First-principles data

cadmium zinc oxide CdZnO$_{2}$ (space group Cm), neutral Cd vacancy (V$_{\mathrm{Cd}}$), 36-atom supercell, +3% in-plane biaxial strain, (10$\bar{1}$0)-oriented in the ordered crystal's frame, pure-element reservoirs by DFT-r2SCAN → formation enthalpy 5.1 eV
Pt1 S3 Se3 Sn2, neutral S vacancy (V$_{\mathrm{S}}$) (site 1 of 3) in a sheet, supercell size: 27 atoms by DFT-PBE (remark: doubtful) → electron affinity 5.1 eV
Cu$_{3}$Al intermetallic (space group P2$_{1}$/m), (010) slab, t$_{film}$ = 6.7 Å by DFT-PBEsol → mean NN distance 2.446 Å, separation of the film's two opposite outermost atomic planes 5.604 Å, shortest interatomic distance 2.408 Å
B1 Ga1 P2 (space group P3m1), S on the P site (S$_{\mathrm{P}}$) (next to 3 B and 1 Ga), (0001)-oriented, in-plane biaxial strain of +0.5%, 1 of 18 sites doped by DFT-PBEsol → a 3.509 Å, unit-cell edge length c 5.893 Å, mean dopant–neighbour distance over the 4 closest atoms 2.351 Å, relative variation of the volume per atom -0.213 %
alpha-tin monoxide (space group P4/nmm), 2D slab, N = 2 layers by optB88-vdW → electron affinity 3.3 eV; vs lab value: SnO (P4/nmm): electron affinity 3.8 eV (printed film about 4 nm thick, UPS)
hafnium zirconium nitride HfZrN$_{2}$ (space group P$\bar{6}$m2) by MACE-MPA-0 (machine-learned potential) → enthalpy of formation -1.7 eV per atom
Ge1 H1 Si3, 2D slab, Cl-terminated in place of the outermost H by HSE06@PBE → electron affinity 4.9 eV
Al3 As3 Ga3 P1 Sb2 (space group P31m) by DFT (LDA) → enthalpy of formation -0.3 eV per atom
Ge1 Ni1 Pt1 Si1 (110) (space group Pmc2$_{1}$), t$_{film}$ = 9.1 Å by DFT-PBEsol → WF 4.8 eV
GeC7 (space group P-43m) by PET-OMat-S (machine-learned potential) → atomic volume 7 Å³/atom
Ge4SnC3 (space group P3m1), neutral Sn vacancy, 32-atom cell by DFT-PBE → average nearest-neighbor outward relaxation at the defect site 0.010 Å, largest displacement magnitude among host-lattice atoms 0.368 Å
ζ′-Au$_{5}$Sn by DFT (LDA) (remark: doubtful) → electronic DOS in a window of about ±0.4 eV centered on the Fermi energy 0.266 states/eV per atom